Simulation summary

gaseous HfF4(OMe2) (name: (dimethyl ether)tetrafluorohafnium) was studied in binary-encounter-Bethe (BEB) theory on G0W0 levels//ωB97X-D3(BJ) (remark: not checked against measurements), where its total electron-impact ionization cross section at 200 eV equals 13.7 Å², its total electron-impact ionization cross section at 500 eV equals 8.77 Å² and its total electron-impact ionization cross section at 1000 eV equals 5.51 Å².
Within binary-encounter-Bethe (BEB) theory on G0W0 levels//ωB97X-D3(BJ), gaseous BrF5 (name: bromine pentafluoride) (remark: not checked against measurements) is found to have a total electron-impact ionization cross section at 200 eV of 8.47 Å², a total electron-impact ionization cross section at 500 eV of 5.63 Å² and a total electron-impact ionization cross section at 1000 eV of 3.60 Å².